When orthorhombic C3H5N3O8 (Cmc2_1) (under biaxial strain of -1.5% in the (001) plane, other dimensions fixed) is calculated with r2SCAN+rVV10, the calculated band gap E_g is 4.0 eV.
When MoMn2Al5 (I4/mmm) (-4.5% uniaxial strain along [100]) is calculated with HSEsol, the D(E) averaged from about 0.2 eV below to about 0.2 eV above E_F is 0.306 states/eV per atom, the spin polarization around the Fermi energy is -13.33 %, the largest on-site spin moment is 3.550 μ_B, the E_strained − E_unstrained is 13.69 meV per atom and the σ (uniaxial, tension positive) is -6.226 GPa.